Simulation summary

Formula  System  Functional  Remark  Shortest distance from the molecule's C to the surface's Ru [Å]  Shortest distance from the molecule's Ru to the surface's Ru [Å]  Height of the precursor's Ru above the undisturbed layer's top heavy atom [Å]  Net Bader charge of the adsorbed molecule [e]
bare ruthenium(0001)  bis(ethylcyclopentadienyl)ruthenium adsorbed on a full inhibitor layer of (tert-butyl)(dimethylamino)dimethylsilane (bound by SiMe2(tBu)(NMe2) → SiC8H20N* + ½ H2; 1.9 per nm²), less one molecule per cell,, lateral cell area: 1.57 nm²  r2SCAN+rVV10  the inhibitors move aside, over an unknown barrier  2.14  2.46  -3.6  -0.57